Compound, Symmetry, System, Theory, Remark, (0001) out-of-plane strain [%]
Hf5S3Se5Te2, "P3m1, No. 156", ε_biax = +4.5% in the (0001) plane, r2SCAN+D3(BJ), -, -2.276
3R-niobium disulphide, -, ε_biax = +0.5% in the (0001) plane, r2SCAN+D3(BJ), -, -0.150
ZnS, P63mc, +2% biaxial strain in the (0001) plane, DFT-r2SCAN, -, -1.198
AlScN2, "P3m1, No. 156", ε_biax = -1.6% in the (0001) plane, DFT-r2SCAN, -, 1.603
MgCd4Se5, R3m, +1.2% biaxial strain in the (0001) plane, DFT-HSE06, -, -0.978
Zn3Al, "R-3m, No. 166", ε_biax = +3% in the (0001) plane, DFT-r2SCAN, "doubtful: the k-mesh, or the interpolation on it, may be too coarse", -3.864
Ba2NaKBr6, "R3, No. 146", ε_biax = +0.75% in the (0001) plane, DFT-r2SCAN, -, -1.041